Calculated properties

[r2SCAN-D4/SMD//B3LYP-D4] reaction H2O2 + Sn(OH)3(OSn(OH)3) → Sn(OH)3(OOH) + Sn(OH)4 in aqueous solution, undissociated solutes at 1 mol L⁻¹ in pure water, no explicit solvent molecules (remark: checked against only a few measurements): reaction Gibbs energy ΔrG at 25 °C = 5.0 kJ/mol
[DLPNO-CCSD(T)/CBS//B3LYP-D4 plus ωB97M-V/SMD solvation] solution-phase reaction Br2 + SiH2(SiH3)2 → SiH3Br + SiH2Br(SiH3) (solvent: water), undissociated solutes at 1 mol L⁻¹ in pure water, no explicit solvent molecules (remark: checked against only a few measurements): reaction Gibbs energy ΔrG at 25 °C = -267.9 kJ/mol
[ωB97M-V/SMD//B3LYP-D4] the aqueous reaction CH3COOH + Si(OH)3(OAl(OH)2(H2O)) → Al(OH)2(OC(O)(CH3))(H2O) + Si(OH)4, undissociated molecules at 1 mol/L in pure water, no explicit solvent (remark: checked against only a few measurements): reaction Gibbs energy ΔrG at 25 °C = 7.2 kJ/mol, electronic energy of reaction = 11.3 kJ/mol
[ωB97M-V/C-PCM//B3LYP-D4] the aqueous reaction HF + Si(OH)3(OSiF2(OH)) → SiF2(OH)2 + SiF(OH)3, undissociated molecules at 1 mol/L in pure water, no explicit solvent (remark: checked against only a few measurements): reaction Gibbs energy ΔrG at 25 °C = -33.4 kJ/mol